- silicon substituted for aluminum at the (101)[010] symmetrical tilt grain boundary in theta-CuAl₂, substituting for Al 3.5 Å from the boundary plane, one solute atom per 0.92 nm²: DFT-r2SCAN (remark: not checked against measurements; a lower structure of the clean boundary exists) E_seg relative to a substitutional site in bulk CuAl₂ (negative if bound) -0.06 eV